At the GGA-PBE level, magnesium copper oxide (MgCuO2) [P4/nmm, #129] (in the unit cell of MgSnO2) (remark: doubtful) shows a N(E) within ~0.2 eV of EF of 0.299 states/eV per atom.

At the GGA-PBEsol level, NiAs-type molybdenum mononitride [P63/mmc, #194] (+1% equibiaxial strain in (0001)) shows a N(E) within ~0.2 eV of EF of 0.469 states/eV per atom, a mean Fermi velocity ⟨vF⟩ of 6.993 10⁵ m/s, a strain energy Es of 4.035 meV atom⁻¹ and an average in-plane stress (tensile positive) of 6.722 GPa.

At the r²SCAN level, vanadium iron carbide (VFeC) [P3m1, #156] (8 GPa) shows a N(E) within ~0.2 eV of EF of 0.612 states/eV per atom, a mean Fermi velocity ⟨vF⟩ of 3.080 10⁵ m/s, a spin polarization P close to the Fermi level of 24.80 % and a largest local magnetic moment (spin contribution) of 1.953 Bohr magnetons.

At the PW91 level, intermetallic CoPd [Pm-3m, #221] shows a N(E) within ~0.2 eV of EF of 1.708 states/eV per atom, a mean Fermi velocity ⟨vF⟩ of 2.352 10⁵ m/s, a spin polarization P close to the Fermi level of -88.50 %, a largest local magnetic moment (spin contribution) of 1.952 Bohr magnetons and an energy per atom referenced to the P-6m2 structure of 86.97 meV atom⁻¹. In experiments on CoPd (phase not stated), the ordered moment is 2 μB (for Co, neutron diffraction).

According to GGA-PBE, Ga2NP [P3m1, #156] has a N(E) within ~0.2 eV of EF of 0.082 states/eV per atom.

At the GGA-PBE level, SrCu2N2 [P2/m] (+1.5% biaxial strain in the (010) plane, other dimensions held) shows a N(E) within ~0.2 eV of EF of 0.713 states/eV per atom, a strain energy Es of 3.395 meV atom⁻¹ and an average in-plane stress (tensile positive) of 2.485 GPa.

According to rSCAN, MoRu2Pt2Al4 [P3m1] (remark: doubtful: the average over energy may be far from the value at the Fermi level itself, and can even change the other way) has a N(E) within ~0.2 eV of EF of 0.669 states/eV per atom.

According to r²SCAN, Heusler TiCo2Sn (remark: doubtful) has a N(E) within ~0.2 eV of EF of 0.208 states/eV per atom and a spin polarization P close to the Fermi level of 99.16 %.

At the SCAN level, Cu2AsCl [P3m1, #156] (+2% equibiaxial strain in (0001)) shows a N(E) within ~0.2 eV of EF of 0.387 states/eV per atom and a mean Fermi velocity ⟨vF⟩ of 4.842 10⁵ m/s.

According to r²SCAN, hexagonal close-packed elemental sodium has a N(E) within ~0.2 eV of EF of 0.452 states/eV per atom and a mean Fermi velocity ⟨vF⟩ of 10.57 10⁵ m/s.

At the PBE+D3(BJ) level, hafnium(IV) telluride [P-3m1, #164] shows a N(E) within ~0.2 eV of EF of 0.294 states/eV per atom, a mean Fermi velocity ⟨vF⟩ of 5.138 10⁵ m/s, a direction-averaged Drude plasma frequency of 2.895 eV, an unscreened plasma energy in the basal plane of 3.285 eV, a Drude plasma energy ħω_p along the c axis of 1.886 eV and an orientation-averaged ρλ product of 32.89 10⁻¹⁶ Ω m².

At the r2SCAN+rVV10 level, ordered FeCo2In0.5Al0.5 [R-3m, #166] (+3.6% equibiaxial strain in (0001)) (remark: doubtful) shows a N(E) within ~0.2 eV of EF of 0.486 states/eV per atom and a spin polarization P close to the Fermi level of -28.24 %.